Simulation summary

TASK gives near-interface Ga dangling bond (N3 backbonds) + CH3, Si3N4 on polar GaN (depth 0.6 Å in the GaN, Ga-polar (0001) face against Si3N4, interface 1) (remark: one site in one model; shallow levels aren't counted; a lower structure may be missing; the carrier is trapped on other atoms nearby; its depth differs with its charge) a stable charge state q at EF = EV (GaN) of 1 e and a favored charge state under n-type-limit conditions, EF = EC of GaN of 0.00 e. HSE06 gives an O vacancy with added 2 H near the interface of SiO2 on GaN(1-100) (0.7 Å into the amorphous SiO2 from interface 1) (remark: one site in one model; shallow levels aren't counted; includes a wider rearrangement of the stack) a stable charge state q at EF = EV (GaN) of 2 e and a favored charge state under n-type-limit conditions, EF = EC of GaN of 0.00 e. HISS gives Ca replacing Ga near the interface between an Al2O3 overlayer and GaN(0001) (depth 3.3 Å in the GaN, Ga-polar (0001) face against Al2O3, interface 1) (remark: one site in one model; shallow levels aren't counted) a stable charge state q at EF = EV (GaN) of 1 e and a favored charge state under n-type-limit conditions, EF = EC of GaN of -1 e.